Computed values

formula & symmetry & case & theory & result \\
\hline
Ba2 Bi1 Lu1 O6 & C2/m & - & DFT-PBEsol & volume 15.4 Å³ per atom \\
Ca1 Cd3 O4 & Cmmm & +0.5% biaxial strain in the (001) plane & MS-B86bl & energy relative to the unstrained cell 0.370 meV/atom; mean in-plane stress, positive in tension 0.972 GPa \\
Ag1 Cd1 S4 Sb1 & P1 & - & EV93 & hole mass (harmonic mean over directions) 4.932 m_e \\
C1 Si8 Sn1 & R3m & -2.4% uniaxial strain along [11-20] & PET-OMat-S (machine-learned potential) & volume 19.4 Å³ per atom \\
Cu3 Ni4 & I4/mmm & - & DFT-PBEsol & magnetic moment 0.25 μB per atom \\
Ba2MgMoO6 & P4/mmm & P4/mmm order with 67% unlike pairs & PET-OMat-S+D3(BJ) (machine-learned potential) & volume 13.6 Å³ per atom \\
Al8 As3 Sb5 & R3m & R3m order with 38% unlike pairs & DFT-r2SCAN & energy relative to the R3m order with 25% unlike pairs 1.068 meV/atom \\
Na2MgH4 & I4/mmm & - & MACE-MPA-0 (machine-learned potential) & formation energy -0.26 eV per atom \\